First-principles data

Calculations on CrBr2 (space group C2/m) with PBE+D3(BJ) (remark: not the ground state) yield a shortest interatomic distance involving Cr of 2.528 Å.